Calculations on the third transition state in the aqueous cleavage of the In-O bond of In(OH)2(H2O)-OSi(OH)3 (a cluster model of a silicate of In) by H2O2 (keeping its O-O bond) (3 further explicit waters, etchant at 1 mol/L, a path on which the metal first binds the new group; at this point: 2 H transfers) with ωB97M-V/SMD//B3LYP-D4 yield a Wiberg bond index (WBI) for the In-O bond to the departing group of 0.34, an intrinsic atomic orbital (IAO) charge on the In center of 1.57 e and an IAO partial charge of the leaving oxygen atom of -0.99 e. Calculations on the second transition state in the aqueous cleavage of the In-O bond of In(OH)2(H2O)-OIn(OH)2(H2O) (a cluster model of In2O3) by H2SO4 (3 further explicit waters, etchant at 1 mol/L, its parts already together, a path on which the metal first binds the new group; at this point: In-O breaks) with ωB97M-V/SMD//B3LYP-D4 yield a Wiberg bond index (WBI) for the In-O bond to the departing group of 0.13, an intrinsic atomic orbital (IAO) charge on the In center of 1.58 e and an IAO partial charge of the leaving oxygen atom of -0.90 e. With ωB97M-V/SMD//B3LYP-D4, we obtain for the transition state in the aqueous cleavage of the In-O bond of InCl2(H2O)-OIn(OH)2(H2O) (a cluster model of In2O3) by OH⁻ (3 further explicit waters, etchant at 1 mol/L, hydrolysis; at this point: In-O breaks) a Wiberg bond index (WBI) for the In-O bond to the departing group of 0.07, an intrinsic atomic orbital (IAO) charge on the In center of 1.31 e and an IAO partial charge of the leaving oxygen atom of -0.99 e.